crystal; case; method; remark; result
otherwise hydrogen-terminated 4H-SiC(0001) surface with steps one bilayer high; reaction BH3(g) → BH2* + H* (dissociative adsorption) at two neighbouring atoms of a step's edge (bare C and bare C), in-plane supercell area 2.62 nm²; r²SCAN+rVV10; not checked against measurements; "E_ads before reaction (negative = bound) -0.81 eV; reaction energy ΔE, separated reactants → product -4.36 eV"
amorphous Al2O3 with 7.2 F/nm²; ligand transfer F* + SiCl3(CH3) → Cl* + SiFCl2(CH3), which hands Cl to a top Al atom (originally bonded to 2 O and 2 F), 1.11 nm² slab cell; ωB97M-V//r²SCAN+rVV10; "not checked against measurements; one patch of a glass that a learned potential made; the surface is metastable, as it has a lower form"; "E_ads before reaction (negative = bound) -0.73 eV; ΔE (separated reactants → separated products) -0.30 eV; E(adsorbed products) − E(separated reactants) -0.80 eV; product desorption energy 0.50 eV"
α-quartz SiO2(0001) slab at a geminal hydroxyl coverage of 9.7 OH/nm²; "etch step (*O)Si(OH)3 + H2O(g) → *OH + Si(OH)4(g) (H2O breaking the last Si-O back bond, with a neighbouring group of the surface as the proton's relay; once the site has reacted with 1 H2O), A_cell = 1.44 nm²"; r²SCAN+rVV10; not checked against measurements; "adsorption energy E_ads before reaction (negative = exothermic) -0.68 eV; ΔE_rxn with reactants and products at infinite separation 0.90 eV; final-state energy relative to the separated reactants (products still adsorbed) -0.23 eV; desorption energy of the gas-phase product 1.14 eV"
2×1-reconstructed Si(100) with OH and H sharing each dimer and no alternation of the OH side along the row; reaction O-H* + SiH2(NEt2)2 → O-SiH2(NEt2)* + HNEt2 (first ligand exchange), in-plane supercell area 1.18 nm²; rev-vdW-DF2//r²SCAN+rVV10; not checked against measurements; "E_ads before reaction (negative = bound) -0.81 eV; energy of the separated products relative to the separated reactants -0.82 eV; ΔE_rxn from the separated reactants to the separated products, at the most favourable site found -1.03 eV; reaction energy excluding product desorption (separated reactants to adsorbed products) -1.28 eV; desorption energy of the gaseous product 0.46 eV"